[BLYP] Hf₈Ga₂C₃N₃ (P-3m1), neutral point defect V_Hf (next to 3 N), supercell size: 48 atoms, reference: pure elements (remark: doubtful: it includes the strain energy of another functional's geometry): ΔEf = 2.12 eV
[BLYP] La₂CuZn₄Al₃ (P-4m2), neutral point defect V_Zn (site 2 of 3), supercell size: 30 atoms, reference: pure elements (remark: doubtful: it includes the strain energy of another functional's geometry): ΔEf = 1.04 eV
[DFT-LDA] LaYInGa (P4mm), neutral point defect La_Y, supercell size: 32 atoms, reference: pure elements (remark: doubtful: it includes the strain energy of another functional's geometry): ΔEf = 0.14 eV
[r²SCAN+SOC] Y₈Sn₅Bi (I-4), neutral point defect Bi_Y (site 1 of 2), supercell size: 28 atoms, reference: pure elements (remark: doubtful: it includes the strain energy of another functional's geometry): ΔEf = 1.87 eV
[PET-OMat-S (machine-learned potential)] Co₃Cu₃S₈ (R-3m), neutral point defect V_Co, supercell size: 28 atoms, reference: pure elements: ΔEf = 2.96 eV
[hybrid DFT (HSE06)] LiLuPdGe (F-43m), neutral point defect V_Pd, supercell size: 32 atoms, reference: pure elements (remark: doubtful: it includes the strain energy of another functional's geometry): ΔEf = 2.11 eV
[DFT (PBEsol)] Pd₂AuSi₄ (R-3m), neutral point defect Pd_Si (6-fold site), supercell size: 28 atoms, reference: pure elements: ΔEf = 0.07 eV
[DFT (PBEsol)] ZrNi3Ge2 (P63/mmc), neutral Zr-on-Ni antisite (7-fold site), 36-atom cell, from the pure elements: ΔEf = 1.31 eV
[HSE06+D3(BJ)] Ga4TeSe3 (Pmn21), neutral Se vacancy (site 1 of 3), 32-atom cell, from the pure elements (remark: doubtful: it includes the strain energy of another functional's geometry): ΔEf = 3.71 eV
[SevenNet-l3i5 (machine-learned potential)] CoPdSi₄ (R-3m), neutral point defect V_Co, supercell size: 24 atoms, reference: pure elements: ΔEf = 2.07 eV
[optPBE-vdW] Cs₂PdCuCl₆ (I4/mmm), neutral point defect Csᵢ, supercell size: 30 atoms, reference: pure elements (remark: doubtful: it includes the strain energy of another functional's geometry): ΔEf = 0.79 eV
[DFT-LDA] Fr4TlF5 (I4), neutral Fr-on-Tl antisite, 40-atom cell, from the pure elements (remark: doubtful: it includes the strain energy of another functional's geometry): ΔEf = -2.16 eV